First-principles data

r2SCAN run on rhombohedral FeCr3TiTe6 in R3 finished: magnetic moment per atom = 0.7 Bohr magnetons per atom